Relaxed structures from a DFT study of Co on Al's site in Al7BN8 (Cm)

They can include metastable forms and reference structures, such as a clean host or a free molecule. Learned potentials proposed many of the starting structures, and made any amorphous part.

A periodic cell (Al41B6CoN48, charge +1, net moment 1 μB), relaxed in HSE06:
96
Lattice="9.7657 0 0.0055 4.8829 -9.1373 0.0027 -0.0177 0 -10.5579" pbc="T T T"
N 7.989 -9.086 -10.505
Al 9.922 -9.124 -10.533
N 12.924 -6.099 -10.526
N 8.01 -3.056 -10.538
Al 9.891 -3.048 -10.534
N 5.583 -7.625 -9.632
Co 7.431 -7.597 -9.612
N 10.359 -7.579 -9.628
Al 12.253 -7.576 -9.636
Al 2.493 -4.603 -9.644
N 10.369 -4.603 -9.64
N 5.485 -4.534 -9.636
Al 7.357 -4.524 -9.634
Al 7.371 -1.562 -9.643
Al 2.464 -1.486 -9.605
N 5.478 -1.538 -9.639
N 10.36 -1.494 -9.624
Al 4.947 -4.585 -7.854
Al 9.839 -4.569 -7.856
Al 4.951 -1.521 -7.852
N 7.885 -7.816 -7.788
Al 4.978 -7.621 -7.826
Al 9.85 -7.638 -7.846
N 12.822 -7.501 -7.806
N 3.029 -4.712 -7.795
N 7.919 -4.458 -7.808
N 7.904 -1.67 -7.795
Al 9.82 -1.553 -7.843
N 3.029 -1.408 -7.783
N 5.54 -6.096 -6.993
Al 7.37 -6.083 -6.981
N 10.592 -6.104 -7.017
B 12.227 -6.09 -6.993
Al 2.494 -3.062 -6.968
N 5.706 -3.053 -7.016
N 10.421 -3.06 -6.99
B 7.327 -3.043 -6.992
N 0.82 -0.026 -7.008
B 2.439 -0.047 -6.978
N 5.541 -0.008 -6.994
Al 7.385 -0.012 -6.98
N 12.739 -6.097 -5.406
N 7.856 -3.052 -5.41
N 2.973 -0.016 -5.405
Al 4.872 -6.095 -5.276
N 8.023 -6.105 -5.271
Al 9.904 -6.098 -5.256
Al 5.013 -3.051 -5.256
Al 9.758 -3.053 -5.274
Al 0.125 -0.013 -5.251
Al 4.876 -0.01 -5.275
N 8.016 -0.008 -5.256
N 3.134 -3.05 -5.246
Al 12.258 -7.655 -4.369
N 5.493 -7.596 -4.364
Al 7.374 -7.59 -4.382
N 10.377 -7.647 -4.359
N 5.497 -4.6 -4.362
Al 7.378 -4.609 -4.377
Al 2.494 -4.54 -4.362
N 10.378 -4.55 -4.355
Al 2.494 -1.562 -4.355
N 5.494 -1.503 -4.354
Al 7.375 -1.495 -4.364
N 10.378 -1.558 -4.347
Al 4.951 -7.626 -2.59
Al 9.847 -7.6 -2.584
Al 9.849 -4.579 -2.579
Al 4.957 -4.549 -2.588
Al 4.964 -1.533 -2.575
Al 9.84 -1.513 -2.573
N 12.801 -7.749 -2.515
N 7.923 -7.476 -2.535
N 7.925 -4.704 -2.527
N 3.039 -4.43 -2.51
N 3.041 -1.636 -2.49
N 7.921 -1.387 -2.511
N 5.714 -6.09 -1.76
B 7.334 -6.093 -1.769
N 5.544 -9.13 -1.714
Al 7.372 -9.104 -1.719
N 10.597 -9.131 -1.73
B 12.233 -9.132 -1.727
N 10.438 -6.093 -1.712
Al 12.281 -6.091 -1.698
B 2.454 -3.035 -1.712
N 5.548 -3.045 -1.713
Al 7.386 -3.049 -1.708
N 10.597 -3.042 -1.729
N 7.842 -6.118 -0.184
N 12.759 -9.129 -0.108
N 2.979 -3.022 -0.114
Al 5.057 -6.067 -0.005
Al 9.778 -6.091 -0.009
Al 4.881 -3.037 -0.003
Al 0.014 -0.012 -0.009

A periodic cell (Al41B6CoN48, net moment 4 μB), relaxed in HSE06:
96
Lattice="9.7657 0 0.0055 4.8829 -9.1373 0.0027 -0.0177 0 -10.5579" pbc="T T T"
N 3.163 -0.023 -10.551
Al 5.003 -6.082 -10.541
N 12.89 -6.088 -10.534
N 8.013 -3.047 -10.536
Al 9.892 -3.047 -10.533
Al 5.032 -0.003 -10.539
N 5.449 -7.63 -9.629
Co 7.388 -7.628 -9.627
N 10.373 -7.587 -9.63
Al 12.262 -7.58 -9.639
Al 2.484 -4.603 -9.647
N 10.366 -4.599 -9.634
N 5.487 -4.54 -9.635
Al 7.368 -4.535 -9.648
N 5.496 -1.553 -9.633
Al 7.375 -1.56 -9.643
Al 2.486 -1.486 -9.641
N 10.371 -1.495 -9.632
Al 4.953 -4.585 -7.856
Al 9.835 -4.563 -7.855
Al 4.953 -1.518 -7.857
Al 9.837 -1.539 -7.851
Al 4.949 -7.605 -7.844
Al 9.842 -7.635 -7.849
N 12.796 -7.489 -7.787
N 3.031 -4.709 -7.798
N 7.917 -4.453 -7.803
N 7.917 -1.662 -7.794
N 3.034 -1.403 -7.795
N 7.918 -7.788 -7.738
N 5.542 -6.093 -6.99
Al 7.38 -6.098 -6.979
N 10.588 -6.096 -7.012
B 12.218 -6.095 -6.993
Al 2.499 -3.053 -6.982
N 5.709 -3.05 -7.015
N 10.425 -3.052 -6.992
B 7.334 -3.045 -6.996
N 0.822 -0.006 -7.012
B 2.454 -0.007 -6.989
N 5.543 -0.01 -6.99
Al 7.382 -0.007 -6.977
N 12.741 -6.095 -5.4
N 7.858 -3.049 -5.409
N 2.975 -0.013 -5.392
Al 4.875 -6.095 -5.276
N 8.018 -6.095 -5.255
Al 9.897 -6.096 -5.255
N 3.135 -3.05 -5.257
Al 9.759 -3.05 -5.277
Al 5.014 -3.049 -5.258
Al 0.132 -0.005 -5.257
Al 4.875 -0.006 -5.276
N 8.019 -0.005 -5.253
Al 12.261 -7.652 -4.363
N 5.495 -7.592 -4.357
Al 7.378 -7.586 -4.366
N 10.378 -7.644 -4.356
N 5.494 -4.597 -4.358
Al 7.376 -4.603 -4.371
Al 2.495 -4.539 -4.367
N 10.379 -4.546 -4.356
Al 2.494 -1.565 -4.362
N 10.377 -1.555 -4.352
N 5.497 -1.502 -4.355
Al 7.379 -1.494 -4.364
Al 4.961 -7.627 -2.577
Al 9.843 -7.606 -2.577
Al 4.959 -4.556 -2.579
Al 9.843 -4.581 -2.577
Al 4.96 -1.536 -2.576
Al 9.845 -1.512 -2.572
N 12.807 -7.748 -2.515
N 7.923 -7.484 -2.523
N 7.923 -4.692 -2.531
N 3.041 -4.44 -2.52
N 3.039 -1.659 -2.516
N 7.926 -1.392 -2.517
Al 7.39 -9.133 -1.702
N 5.712 -6.09 -1.742
B 7.342 -6.086 -1.73
N 10.432 -6.094 -1.716
Al 12.273 -6.093 -1.701
B 2.46 -3.044 -1.719
N 5.549 -3.046 -1.713
Al 7.39 -3.046 -1.703
N 10.599 -3.047 -1.732
N 0.669 0 -1.714
N 5.723 0 -1.742
B 7.346 -0.001 -1.726
N 7.865 -6.063 -0.182
N 2.982 -3.047 -0.125
N 7.866 -0.003 -0.123
Al 9.77 -6.096 -0.001
Al 4.884 -3.044 0.002
Al 0.003 -0.001 -0.002

A periodic cell (Al41B6CoN48, charge -1, net moment 3 μB), relaxed in HSE06:
96
Lattice="9.7657 0 0.0055 4.8829 -9.1373 0.0027 -0.0177 0 -10.5579" pbc="T T T"
Al 4.864 -3.045 -10.553
Al 5 -6.098 -10.535
N 12.878 -6.08 -10.541
N 8.013 -3.033 -10.536
Al 9.89 -3.049 -10.531
Al 5.012 -0.005 -10.536
Al 2.479 -4.604 -9.65
Al 7.373 -4.544 -9.669
Al 2.496 -1.477 -9.651
N 5.358 -7.64 -9.631
Co 7.372 -7.624 -9.619
N 10.379 -7.59 -9.629
Al 12.276 -7.58 -9.641
N 10.365 -4.601 -9.633
N 5.485 -4.543 -9.638
N 5.503 -1.557 -9.631
Al 7.375 -1.555 -9.646
N 10.375 -1.5 -9.634
Al 4.949 -7.607 -7.856
Al 4.956 -4.59 -7.861
Al 9.832 -4.566 -7.857
Al 4.954 -1.52 -7.859
Al 9.849 -1.532 -7.855
Al 9.823 -7.646 -7.848
N 12.785 -7.482 -7.772
N 3.032 -4.71 -7.8
N 7.915 -4.451 -7.803
N 7.925 -1.657 -7.797
N 3.041 -1.408 -7.795
N 7.943 -7.789 -7.656
B 7.355 -9.111 -6.975
N 5.542 -6.095 -6.989
Al 7.386 -6.119 -6.978
N 10.586 -6.097 -7.01
B 12.213 -6.105 -6.996
Al 2.502 -3.052 -6.989
N 5.711 -3.054 -7.016
B 7.339 -3.054 -7.005
N 10.425 -3.053 -6.994
N 0.825 -0.002 -7.007
N 5.551 -0.019 -6.985
Al 7.385 -0.005 -6.976
N 12.743 -6.097 -5.395
N 7.86 -3.046 -5.414
N 2.976 -0.021 -5.362
Al 4.878 -6.096 -5.278
Al 9.891 -6.097 -5.256
N 3.135 -3.054 -5.261
Al 9.76 -3.052 -5.281
Al 5.013 -3.048 -5.261
Al 0.137 -0.004 -5.257
Al 4.873 -0.007 -5.275
N 8.014 -6.084 -5.242
N 8.022 -0.005 -5.25
Al 12.263 -7.651 -4.36
N 5.497 -7.591 -4.355
Al 7.382 -7.583 -4.357
N 10.381 -7.645 -4.357
N 5.49 -4.594 -4.359
Al 7.373 -4.594 -4.374
Al 2.497 -4.542 -4.369
N 10.382 -4.546 -4.359
Al 2.492 -1.571 -4.358
N 10.374 -1.559 -4.353
N 5.499 -1.505 -4.354
Al 7.381 -1.495 -4.365
Al 4.968 -7.624 -2.572
Al 9.84 -7.606 -2.575
N 7.924 -4.666 -2.551
Al 4.96 -4.557 -2.576
Al 9.839 -4.58 -2.579
Al 4.954 -1.534 -2.573
Al 9.846 -1.513 -2.571
N 12.812 -7.746 -2.516
N 7.927 -7.483 -2.523
N 3.043 -4.442 -2.526
N 3.035 -1.671 -2.525
N 7.927 -1.391 -2.521
Al 7.397 -9.135 -1.692
N 5.711 -6.084 -1.74
B 7.354 -6.064 -1.707
N 10.435 -6.093 -1.724
Al 12.271 -6.092 -1.702
B 2.462 -3.044 -1.718
N 5.549 -3.044 -1.712
Al 7.392 -3.041 -1.703
N 10.599 -3.049 -1.733
N 0.67 -0.003 -1.719
N 5.725 -0.001 -1.744
B 7.343 -0.003 -1.72
N 7.886 -5.997 -0.22
N 2.981 -3.058 -0.128
N 7.86 -0.009 -0.137
Al 4.884 -9.135 0.003
Al 9.75 -6.101 -0.006
N 3.193 -0.069 -0.022

A periodic cell (Al41B6CoN48, charge -2, net moment 2 μB), relaxed in HSE06 with forces of up to 0.10 eV/Å left:
96
Lattice="9.7657 0 0.0055 4.8829 -9.1373 0.0027 -0.0177 0 -10.5579" pbc="T T T"
Al 4.883 -9.132 -10.551
Al 5.024 -6.113 -10.528
N 12.882 -6.075 -10.545
N 8.001 -3.056 -10.522
Al 9.875 -3.057 -10.525
Al 4.864 -3.047 -10.55
Al 4.993 0.001 -10.532
Al 2.477 -4.605 -9.652
Al 2.495 -1.448 -9.652
N 5.335 -7.648 -9.633
N 10.401 -7.596 -9.63
Al 12.304 -7.585 -9.642
Al 7.375 -4.619 -9.644
N 10.361 -4.607 -9.631
N 5.478 -4.543 -9.639
N 5.5 -1.555 -9.631
Al 7.375 -1.565 -9.648
N 10.373 -1.509 -9.636
Co 7.486 -7.431 -9.496
Al 9.819 -7.651 -7.85
Al 4.973 -7.607 -7.87
Al 4.958 -4.593 -7.864
Al 9.82 -4.564 -7.857
Al 4.953 -1.522 -7.86
Al 9.849 -1.531 -7.858
N 12.788 -7.478 -7.762
N 3.03 -4.715 -7.798
N 7.911 -4.381 -7.769
N 7.929 -1.637 -7.8
N 3.043 -1.429 -7.794
N 7.965 -7.843 -7.577
Al 7.387 -6.128 -7.065
B 7.358 -9.128 -6.955
N 5.536 -6.094 -6.987
N 10.582 -6.097 -7.013
B 12.213 -6.108 -7.003
Al 2.501 -3.059 -6.991
B 7.349 -3.052 -7.01
N 10.426 -3.052 -6.991
N 5.704 -3.05 -7.014
N 0.826 -0.012 -6.999
N 5.558 -0.025 -6.982
Al 7.389 0.001 -6.976
N 12.743 -6.099 -5.392
N 7.858 -3.032 -5.407
Al 4.88 -6.097 -5.283
N 8.002 -6.08 -5.281
Al 9.874 -6.099 -5.268
N 3.127 -3.059 -5.258
Al 9.755 -3.054 -5.28
Al 5.006 -3.047 -5.263
Al 0.133 -0.009 -5.256
N 2.974 -0.044 -5.343
Al 4.868 -0.012 -5.277
N 8.018 -0.006 -5.243
N 5.494 -7.594 -4.36
Al 7.382 -7.581 -4.384
N 10.377 -7.645 -4.364
Al 12.26 -7.65 -4.361
N 5.485 -4.592 -4.363
Al 7.369 -4.594 -4.402
N 10.381 -4.551 -4.363
Al 2.495 -4.549 -4.369
Al 7.376 -1.495 -4.356
Al 2.486 -1.58 -4.343
N 10.368 -1.564 -4.347
N 5.494 -1.507 -4.347
Al 4.968 -7.625 -2.575
Al 9.836 -7.608 -2.58
N 7.926 -7.488 -2.555
N 7.921 -4.654 -2.589
Al 4.957 -4.559 -2.578
Al 9.832 -4.586 -2.583
Al 4.946 -1.535 -2.564
Al 9.841 -1.517 -2.565
N 12.811 -7.748 -2.52
N 3.041 -4.444 -2.528
N 3.028 -1.674 -2.516
N 7.922 -1.397 -2.513
N 5.707 -6.085 -1.753
Al 7.395 -9.115 -1.674
B 7.356 -6.058 -1.735
N 10.44 -6.098 -1.73
Al 12.274 -6.094 -1.702
Al 7.39 -3.057 -1.692
N 10.592 -3.055 -1.729
B 2.46 -3.038 -1.709
N 5.546 -3.047 -1.712
N 0.668 -0.004 -1.726
N 5.722 -0.002 -1.743
B 7.343 -0.012 -1.713
N 7.904 -5.955 -0.31
N 2.979 -3.054 -0.126
N 7.865 -0.02 -0.143
Al 9.739 -6.11 -0.006
N 3.184 -0.044 -0.015

A periodic cell (Al41B6CoN48, charge -3, net moment 1 μB), relaxed in HSE06 with forces of up to 0.10 eV/Å left:
96
Lattice="9.7657 0 0.0055 4.8829 -9.1373 0.0027 -0.0177 0 -10.5579" pbc="T T T"
Al 4.902 -9.125 -10.543
Al 9.876 -9.132 -10.521
Al 5.054 -6.114 -10.527
Al 9.687 -6.12 -10.525
N 12.901 -6.072 -10.543
N 8.004 -3.075 -10.511
Al 9.876 -3.061 -10.519
Al 4.872 -3.049 -10.543
N 5.356 -7.645 -9.63
N 10.439 -7.611 -9.634
Al 12.326 -7.586 -9.638
Al 7.402 -4.683 -9.604
Al 2.485 -4.604 -9.649
N 10.374 -4.6 -9.631
N 5.486 -4.54 -9.636
N 5.504 -1.555 -9.628
Al 7.38 -1.574 -9.643
N 10.375 -1.51 -9.63
Al 2.498 -1.421 -9.642
Co 7.601 -7.259 -9.42
Al 5.005 -7.609 -7.87
Al 9.769 -7.627 -7.876
Al 4.974 -4.587 -7.861
Al 9.781 -4.584 -7.866
Al 4.948 -1.509 -7.856
Al 9.84 -1.54 -7.852
N 12.808 -7.468 -7.756
N 3.04 -4.717 -7.794
N 7.924 -1.603 -7.795
N 3.041 -1.456 -7.79
N 7.889 -4.288 -7.725
N 7.938 -7.919 -7.555
Al 7.416 -6.129 -7.159
Al 12.265 -9.113 -6.973
N 5.552 -6.089 -6.989
N 10.595 -6.098 -7.012
B 12.22 -6.109 -7.008
Al 2.493 -3.075 -6.988
N 10.418 -3.067 -6.991
N 5.691 -3.028 -7.002
B 7.346 -3.015 -6.995
N 0.813 -0.033 -6.988
B 2.467 -0.025 -6.952
N 5.551 -0.004 -6.987
N 12.75 -6.097 -5.383
N 7.855 -3.007 -5.389
Al 4.889 -6.096 -5.292
N 8.003 -6.079 -5.318
Al 9.871 -6.099 -5.278
Al 9.751 -3.055 -5.278
Al 4.997 -3.038 -5.259
N 2.971 -0.064 -5.327
Al 0.124 -0.014 -5.253
Al 4.864 -0.005 -5.283
N 3.118 -3.061 -5.248
N 8.009 0 -5.235
N 5.494 -7.596 -4.368
Al 7.384 -7.581 -4.414
N 10.377 -7.641 -4.362
Al 12.258 -7.643 -4.355
Al 2.492 -4.553 -4.362
N 5.485 -4.587 -4.37
Al 7.371 -4.593 -4.431
N 10.379 -4.555 -4.36
Al 2.483 -1.583 -4.327
N 10.364 -1.567 -4.338
N 5.488 -1.499 -4.34
Al 7.371 -1.488 -4.342
Al 4.968 -7.626 -2.581
Al 9.834 -7.604 -2.576
N 7.926 -7.493 -2.586
Al 4.955 -4.557 -2.584
N 7.918 -4.648 -2.618
Al 9.828 -4.594 -2.575
Al 4.944 -1.531 -2.555
Al 9.841 -1.517 -2.555
N 12.813 -7.747 -2.516
N 3.039 -4.444 -2.523
N 3.027 -1.672 -2.502
N 7.922 -1.399 -2.502
N 5.698 -6.085 -1.774
B 7.352 -6.057 -1.772
Al 7.401 -9.092 -1.657
N 10.437 -6.1 -1.713
Al 12.271 -6.095 -1.689
Al 7.393 -3.072 -1.682
N 10.591 -3.056 -1.725
B 2.463 -3.034 -1.696
N 5.547 -3.048 -1.711
N 0.672 -0.001 -1.726
N 5.725 -0.002 -1.739
B 7.348 -0.015 -1.701
N 7.89 -5.958 -0.382
N 2.985 -3.046 -0.122
N 7.882 -0.026 -0.144
N 3.19 -0.021 -0.001

A periodic cell (Al41B6CoN48, charge +4, net moment 2 μB), relaxed in HSE06 with forces of up to 0.24 eV/Å left:
96
Lattice="9.7657 0 0.0055 4.8829 -9.1373 0.0027 -0.0177 0 -10.5579" pbc="T T T"
N 7.94 -9.128 -10.523
Al 9.962 -6.118 -10.466
N 7.997 -3.095 -10.539
Al 9.884 -3.082 -10.539
Al 5.101 0 -10.548
Co 7.281 -7.759 -9.664
N 5.514 -7.7 -9.679
N 10.532 -7.641 -9.667
Al 12.371 -7.624 -9.67
Al 7.348 -1.562 -9.654
N 8.196 -6.168 -9.572
Al 2.534 -4.613 -9.631
N 5.506 -4.564 -9.643
N 10.42 -4.581 -9.596
Al 2.429 -1.556 -9.602
N 5.434 -1.557 -9.635
N 10.338 -1.523 -9.627
Al 7.333 -4.386 -9.449
N 8.262 -6.822 -8.376
Al 10.086 -7.532 -7.914
Al 4.939 -4.574 -7.852
Al 9.771 -1.571 -7.859
Al 4.971 -7.643 -7.792
N 12.845 -7.51 -7.81
N 3.055 -4.714 -7.788
Al 9.855 -4.515 -7.823
N 7.872 -1.61 -7.802
Al 4.941 -1.5 -7.839
N 7.921 -4.237 -7.695
N 2.986 -1.41 -7.743
N 10.368 -9.084 -7.02
Al 12.238 -9.131 -6.976
N 5.565 -6.107 -7.021
N 10.649 -6.037 -6.999
B 12.254 -6.041 -6.966
Al 7.354 -5.837 -6.966
N 5.683 -3.027 -7.015
B 7.331 -2.965 -6.959
N 10.427 -3.023 -6.964
N 0.851 -0.068 -6.992
Al 2.487 -3.122 -6.939
B 2.29 -0.464 -6.767
N 12.74 -6.096 -5.41
N 7.84 -3.007 -5.382
N 2.937 -0.087 -5.447
Al 4.862 -6.095 -5.29
N 8.013 -6.114 -5.313
Al 9.897 -6.096 -5.266
Al 4.992 -3.048 -5.259
Al 9.739 -3.046 -5.256
Al 4.864 -0.016 -5.292
N 7.976 -0.006 -5.259
N 3.117 -3.073 -5.231
Al 0.066 -0.031 -5.224
Al 7.33 -7.621 -4.489
Al 12.225 -7.652 -4.382
N 5.471 -7.606 -4.39
N 10.336 -7.649 -4.371
Al 2.468 -4.559 -4.359
N 5.495 -4.605 -4.383
Al 7.368 -4.58 -4.431
N 5.459 -1.499 -4.363
N 10.35 -4.559 -4.349
Al 2.467 -1.627 -4.309
N 10.364 -1.559 -4.337
Al 7.337 -1.485 -4.349
Al 4.903 -7.67 -2.625
Al 9.831 -7.603 -2.598
N 7.871 -7.455 -2.593
N 7.881 -4.781 -2.56
Al 9.835 -4.608 -2.579
Al 4.914 -4.535 -2.624
Al 4.943 -1.549 -2.586
Al 9.804 -1.547 -2.58
N 12.766 -7.766 -2.527
N 3.007 -4.45 -2.51
N 3.023 -1.661 -2.483
N 7.887 -1.412 -2.51
B 7.202 -6.112 -2.252
N 5.753 -6.113 -1.82
Al 2.451 0.001 -1.776
N 5.67 -0.007 -1.756
N 10.383 -6.11 -1.673
Al 12.253 -6.111 -1.71
B 2.431 -3.065 -1.709
N 5.524 -3.067 -1.725
Al 7.35 -3.078 -1.706
N 10.569 -3.07 -1.73
N 0.637 -0.015 -1.744
B 7.33 -0.027 -1.748
N 7.864 -0.043 -0.158
Al 5.062 -6.054 -0.056
N 2.974 -3.048 -0.112
Al 9.728 -0.105 -0.061
N 12.973 -6.105 0.004
Al 4.868 -3.053 -0.018

A periodic cell (Al41B6CoN48, charge +2, net moment 2 μB), relaxed in HSE06 with forces of up to 0.12 eV/Å left:
96
Lattice="9.7657 0 0.0055 4.8829 -9.1373 0.0027 -0.0177 0 -10.5579" pbc="T T T"
N 7.969 -9.11 -10.546
Al 9.923 -9.128 -10.549
N 12.943 -6.101 -10.53
Al 9.886 -3.055 -10.533
N 8.007 -3.042 -10.529
Co 7.458 -7.615 -9.674
N 10.434 -7.591 -9.674
Al 12.304 -7.596 -9.658
N 5.599 -7.647 -9.644
Al 2.5 -4.615 -9.642
N 10.371 -4.604 -9.627
N 5.5 -4.539 -9.631
Al 7.367 -4.499 -9.612
Al 2.453 -1.499 -9.615
N 5.446 -1.536 -9.629
Al 7.353 -1.548 -9.646
N 10.357 -1.503 -9.616
N 8.07 -7.147 -8.131
Al 9.955 -7.536 -7.905
Al 4.949 -4.573 -7.857
Al 9.782 -1.572 -7.856
Al 5.02 -7.622 -7.818
N 12.86 -7.51 -7.813
N 3.045 -4.718 -7.793
Al 9.834 -4.547 -7.85
N 7.915 -4.31 -7.786
N 7.88 -1.625 -7.792
Al 4.948 -1.499 -7.838
N 2.993 -1.411 -7.73
N 10.38 -9.084 -7.019
Al 12.246 -9.119 -6.982
N 5.551 -6.086 -6.987
N 10.64 -6.059 -7.005
B 12.25 -6.058 -6.974
Al 7.361 -5.879 -6.958
N 5.69 -3.03 -7.011
B 7.327 -2.998 -6.997
N 10.419 -3.048 -6.979
N 0.853 -0.072 -6.976
Al 2.484 -3.125 -6.948
B 2.303 -0.443 -6.758
N 12.745 -6.099 -5.399
N 7.847 -3.043 -5.392
N 2.944 -0.076 -5.425
Al 4.872 -6.095 -5.268
N 8.021 -6.099 -5.274
Al 9.904 -6.096 -5.259
Al 9.744 -3.057 -5.263
Al 4.871 -0.014 -5.291
N 7.989 -0.008 -5.259
N 3.128 -3.074 -5.237
Al 5.01 -3.056 -5.25
Al 0.084 -0.021 -5.216
N 10.353 -7.655 -4.368
Al 12.242 -7.655 -4.366
N 5.486 -7.604 -4.368
Al 7.355 -7.591 -4.402
N 5.5 -4.604 -4.355
Al 7.38 -4.605 -4.354
N 5.477 -1.5 -4.362
Al 7.359 -1.497 -4.359
Al 2.487 -4.558 -4.346
N 10.37 -4.553 -4.349
Al 2.48 -1.625 -4.307
N 10.37 -1.565 -4.338
Al 4.944 -7.639 -2.589
Al 9.841 -7.609 -2.587
Al 4.954 -4.557 -2.581
Al 9.85 -4.591 -2.57
Al 4.963 -1.544 -2.577
Al 9.822 -1.53 -2.567
N 12.796 -7.76 -2.521
N 7.912 -7.492 -2.549
N 7.923 -4.724 -2.503
N 3.037 -4.442 -2.502
N 3.041 -1.667 -2.491
N 7.909 -1.398 -2.515
N 5.719 -6.107 -1.762
B 7.32 -6.12 -1.806
N 10.441 -6.104 -1.716
Al 12.285 -6.106 -1.697
B 2.45 -3.055 -1.707
N 5.544 -3.054 -1.709
Al 7.38 -3.054 -1.695
N 10.595 -3.054 -1.724
N 0.659 -0.01 -1.731
Al 2.485 -0.002 -1.747
N 5.71 -0.005 -1.744
B 7.35 -0.008 -1.737
N 7.879 -6.062 -0.178
N 2.975 -3.036 -0.1
N 7.891 -0.007 -0.129
Al 5.068 -6.065 -0.005
Al 9.822 -6.097 -0.001
Al 4.876 -3.045 0.001
Al 9.784 -0.036 -0.02

A periodic cell (Al41B6CoN48, charge +2, net moment 4 μB), relaxed in HSE06 with forces of up to 0.14 eV/Å left:
96
Lattice="9.7657 0 0.0055 4.8829 -9.1373 0.0027 -0.0177 0 -10.5579" pbc="T T T"
N 8.026 -9.106 -10.519
Al 9.944 -9.125 -10.531
Al 9.841 -6.096 -10.491
N 12.954 -6.086 -10.546
N 8.014 -3.058 -10.538
Al 9.898 -3.056 -10.527
N 7.935 -6.087 -10.364
N 10.485 -7.6 -9.654
Al 12.341 -7.59 -9.653
Al 7.365 -1.551 -9.65
N 5.516 -7.643 -9.635
Co 7.414 -7.587 -9.62
Al 2.524 -4.604 -9.64
N 10.41 -4.582 -9.609
N 5.503 -4.535 -9.637
Al 2.469 -1.488 -9.621
N 5.469 -1.546 -9.628
N 10.368 -1.498 -9.622
Al 7.369 -4.461 -9.543
N 8.077 -7.349 -8.036
Al 9.974 -7.559 -7.897
Al 4.954 -4.579 -7.857
Al 9.793 -1.576 -7.859
Al 4.995 -7.626 -7.823
N 12.845 -7.501 -7.788
N 3.055 -4.721 -7.789
Al 9.847 -4.55 -7.842
N 7.892 -1.633 -7.796
Al 4.955 -1.505 -7.843
N 7.923 -4.32 -7.748
N 2.998 -1.421 -7.736
N 10.397 -9.106 -7.007
Al 12.253 -9.13 -6.98
N 5.558 -6.095 -6.998
N 10.64 -6.065 -7.002
B 12.249 -6.076 -6.976
Al 7.378 -5.942 -6.999
Al 2.489 -3.125 -6.952
N 5.695 -3.035 -7.01
B 7.335 -3.005 -6.985
N 10.424 -3.05 -6.972
N 0.846 -0.08 -6.979
B 2.309 -0.429 -6.785
N 12.742 -6.101 -5.393
N 7.851 -3.029 -5.392
N 2.947 -0.084 -5.434
Al 4.867 -6.099 -5.285
N 8.016 -6.109 -5.296
Al 9.899 -6.101 -5.266
Al 5 -3.052 -5.258
Al 9.749 -3.054 -5.261
Al 4.874 -0.019 -5.291
N 7.985 -0.013 -5.252
N 3.121 -3.071 -5.234
Al 0.078 -0.031 -5.228
Al 7.343 -7.613 -4.463
N 10.344 -7.654 -4.361
Al 12.235 -7.656 -4.37
N 5.478 -7.61 -4.379
Al 2.476 -4.558 -4.355
N 5.491 -4.604 -4.37
Al 7.365 -4.595 -4.424
N 5.471 -1.504 -4.356
Al 7.352 -1.496 -4.352
N 10.358 -4.56 -4.346
Al 2.474 -1.62 -4.307
N 10.366 -1.563 -4.331
Al 4.921 -7.658 -2.606
Al 9.84 -7.598 -2.58
N 7.884 -7.457 -2.588
N 7.89 -4.759 -2.553
Al 9.843 -4.6 -2.57
Al 4.925 -4.536 -2.603
Al 4.956 -1.536 -2.572
Al 9.822 -1.527 -2.559
N 12.782 -7.756 -2.522
N 3.019 -4.439 -2.509
N 3.033 -1.645 -2.487
N 7.907 -1.407 -2.511
B 7.226 -6.11 -2.153
N 5.736 -6.103 -1.817
Al 7.369 -9.118 -1.71
N 10.411 -6.099 -1.685
Al 12.266 -6.101 -1.691
N 5.537 -3.056 -1.716
Al 7.368 -3.065 -1.698
N 10.584 -3.058 -1.725
B 2.447 -3.049 -1.703
N 0.66 -0.001 -1.721
N 5.702 0 -1.743
B 7.339 -0.008 -1.729
N 2.98 -3.029 -0.112
N 7.885 -0.015 -0.139
Al 5.083 -6.069 -0.012
Al 4.878 -3.04 0
Al 9.773 -0.026 -0.008
